Computed values

optB88-vdW run on SiGe (space group Imm2, #44) finished: volume = 22.5 Å³/atom
PBEsol run on Ti5RhAl10 (space group P4mm, #99) finished: volume = 15.3 Å³/atom
PET-OMat-S (machine-learned potential) run on MnFe2Pd4Ni5 (space group Pmm2, #25), +2% biaxial strain in the (001) plane finished: volume = 13.0 Å³/atom
PBEsol run on In2NSb (space group P3m1, #156) finished: volume = 22.1 Å³/atom